Computed values

According to r2SCAN+rVV10, an α-In2Se3-structured Ga2Se3 single layer (at -1% biaxial strain, uniform polarization reversal at fixed lattice, starting with the fourfold metal below and sixfold above, s is the path length over all atoms) (remark: not checked against measurements) has an energy relative to the start at s = 0.32 Å of 6.1 meV per 5-atom cell, an energy relative to the start at s = 0.66 Å of 21.7 meV per 5-atom cell, an energy relative to the start at s = 0.99 Å of 40.7 meV per 5-atom cell, an energy relative to the start at s = 1.25 Å of 50.8 meV per 5-atom cell, an energy relative to the start at s = 1.63 Å of 55.5 meV per 5-atom cell and an energy relative to the start at s = 1.95 Å of 54.6 meV per 5-atom cell.
At the DD-RSH-CAM level, Pt on W's site in 2H-WSe2 in P63/mmc (remark: spin-orbit coupling matters here, and is left out; less sure for a partly filled d or f shell; a charge may not be stable) shows a charge-state transition level (−1/−2) referenced to the VBM of 1.40 eV and a charge-state transition level (−1/−2) under the CBM of 0.11 eV.
According to ωB97M-V//ωB97X-D3(BJ), WH⁻ formation by electron attachment to gas-phase WHF with loss of a neutral fluorine atom (remark: not checked against measurements) has a thermodynamic threshold energy at 0 K of 4.72 eV.
According to LAK on r2SCAN geometries, an O atom (bonded to 2 In and 1 Ga; 3.09 Å from the defect) at an O vacancy (charge 0; the missing O was bonded to 3 In; nearest metals In at 1.7 Å, In at 1.9 Å, In at 2.0 Å, Zn at 3.1 Å and Zn at 3.4 Å) in low-density a-InGaZnO4 (ρ = 4.75 g/cm³) (remark: such values missed their lab check; a learned potential made the glass) has a ¹⁷O C_Q of 2.86 MHz.
According to detailed balance with unit sticking on RPBE//rev-vdW-DF2, SiH2Cl2 on Mo(110) (remark: the same calculation in rev-vdW-DF2 missed its lab check on binding energies; some starts fell apart, so it may be short-lived) has a log10(k_des/s⁻¹) at 200 °C of -0.8, a log10(k_des/s⁻¹) at 300 °C of 2.2 and a log10(k_des/s⁻¹) at 400 °C of 4.3.
At the B3LYP-D4/C-PCM level, the intermediate in the aqueous cleavage of the Si-H bond of SiH(SiH3)2-H (a cluster model of silicon) by HF with acetic acid (3 further explicit waters, etchant at 1 mol/L, its parts already together, associative path; at this point: adduct) shows a d(Si–H) for the bond to the leaving group of 1.592 Å, an interatomic distance between Si and F in the new bond of 1.908 Å and a ∠(new bond, bond to LG) of 178 degrees.
According to r²SCAN, Cu substituting for Si at the Σ5 (310)[001] symmetric tilt grain boundary in diamond-cubic Si (substituting for Si 0.9 Å from the boundary plane, charge 0, one solute atom per 0.94 nm²) (remark: not checked against measurements) has an impurity segregation energy with respect to the substitutional position in bulk Si (negative = attractive) of -0.46 eV.
According to HSE, P on Se's site in free-standing monolayer 1T-SnSe2 (remark: not checked against measurements) has a formation energy when neutral (from black P and solid Se) of 2.10 eV.
According to HSE, tetragonal (P42/nmc) Hf0.5Zr0.5O2 with Ti on 3.12% of the cation sites (stress-free, one quasi-random Zr16Hf15TiO64 cell) (remark: not checked against measurements) has a computed band gap (counting any defect levels) of 5.33 eV.
According to HSE06 on r2SCAN geometries, a Zn atom (neighbours O at 1.95, 1.99, 2.04 and 2.09 Å; nearest metal Zn at 2.80 Å; 2.08 Å from the defect) at an O vacancy (charge +1; the missing O was bonded to 2 In and 1 Zn; nearest metals In at 2.0 Å, Zn at 2.1 Å, In at 2.2 Å, In at 3.1 Å and In at 3.3 Å) in amorphous In-Zn oxide (In:Zn = 1:1) (remark: a learned potential made the glass; it may ionize in a larger cell; this form is never the stable one in HSE06) has a s-projected atomic spin population (PAW sphere) of 0.004 electrons, an α minus β p-electron population in the atom's PAW sphere of 0.007 electrons and a d-orbital spin population in the atom's PAW sphere of 0.005 electrons.
At the BEEF-vdW on rescaled rev-vdW-DF2 geometries level, the O_Co defect 2.1 Å beneath the Al/Co-terminated (110) surface of CoAl (O relaxes off the site) (remark: the same calculation in rev-vdW-DF2 missed its lab check on pure metals; metastable, as the impurity lies over 1 eV lower away from the site) shows a substitutional formation energy (O from H2O(g) − H2(g), Co to ferromagnetic solid Co) of 1.60 eV and an E_segr from a like site at 4.1 Å depth to this site (negative if exothermic) of -0.37 eV.
According to r2SCAN+rVV10, Si2H6 adsorbed on hydroxylated wurtzite ZnO(10-10), with 3.0 terminal OH, 3.0 bridging OH and 3.0 H2O per nm² (coverage 0.75 per nm², intact) has a vacuum level shift ΔE_vac due to adsorption of 0.00 eV.